Calculated properties

CuZr4Sn3Te4 (P-42m) by DFT-PBEsol → net moment 0.00 μB/atom
Sn32GeS7F48 (R3) by optB86b-vdW → net moment 0.00 μB/atom
Co4Ni16OsPt19 (I4, No. 79) by DFT-r2SCAN → net moment 0.78 μB/atom
Co6Pt18BP3 (Pmmm) by DFT-r2SCAN → net moment 0.60 μB/atom
K3BiS3 (P213, No. 198) by DFT-r2SCAN → net moment 0.00 μB/atom
RuOs3Al4Si2 (Amm2) by DFT-r2SCAN → net moment 0.00 μB/atom
tin diselenide (SnSe2) (Fdd2, No. 43) by r2SCAN+rVV10 → net moment 0.00 μB/atom
Ba3Y2MoO9 (P-1, No. 2) by DFT-r2SCAN → net moment 0.00 μB/atom
HgAl2SiSe4S2 (P-4, No. 81) by r2SCAN+rVV10 → net moment 0.00 μB/atom
NbCuSi (P-62m, No. 189) by DFT-r2SCAN → net moment 0.00 μB/atom
CaBiZnVO6 (Pnma, No. 62) by DFT-r2SCAN → net moment 0.00 μB/atom
CsAgThTe3 (Cmcm, No. 63) by r2SCAN+rVV10 → net moment 0.00 μB/atom
sodium hexafluorobismuthate (NaBiF6) (R-3, No. 148) by DFT-HSE06 → net moment 0.00 μB/atom
NiPb2Bi2 (P4bm, No. 100) by DFT-r2SCAN → net moment 0.00 μB/atom
CeBiOS2 (P4/nmm, No. 129) by r2SCAN+rVV10 (remark: the magnetic order is undecided) → net moment 0.16 μB/atom
Pt3Si (Pm-3m, No. 221) by DFT-r2SCAN → net moment 0.00 μB/atom
V4CrRu6Te (I4/mmm, No. 139) by DFT-r2SCAN (remark: the magnetic order is undecided) → net moment 0.00 μB/atom
Ti6Al4N3 (R-3m, No. 166) by DFT-r2SCAN → net moment 0.00 μB/atom
Cu4WO5 (I4, No. 79) by r2SCAN+U+rVV10 → net moment 0.00 μB/atom
WZn3As4 (I-42m, No. 121) by r2SCAN+rVV10 → net moment 0.00 μB/atom
KGdO2 (R-3m) by r2SCAN+rVV10 → net moment 0.00 μB/atom
Ca2Sb2O7 (Fd-3m) by HSEsol → net moment 0.00 μB/atom
dichromium boride (Cr2B) (Fddd, No. 70) by DFT-r2SCAN → net moment 0.00 μB/atom
CaYGa4 (P6/mmm, No. 191) by DFT-r2SCAN → net moment 0.00 μB/atom
Zn4TiGe2SiN8 (P1, No. 1) by DFT-r2SCAN → net moment 0.00 μB/atom
scandium tantalate (ScTaO4) (I41md, No. 109) by DFT-r2SCAN → net moment 0.00 μB/atom
Cu2Ti5O11 (P-1, No. 2) by DFT-r2SCAN → net moment 0.00 μB/atom
NaSn6Ge24WTe32 (R3m, No. 160) by r2SCAN+rVV10 (remark: the magnetic order is undecided) → net moment 0.05 μB/atom
Sr2ZrSnO6 (P21/c, No. 14) by DFT-r2SCAN → net moment 0.00 μB/atom
Ba2Al9 (Cmcm, No. 63) by revTPSS → net moment 0.00 μB/atom
RbMo3O6 (P21/m) by DFT-r2SCAN → net moment 0.00 μB/atom
KMnZnAs2 (I-4m2, No. 119) by DFT-r2SCAN → net moment 0.80 μB/atom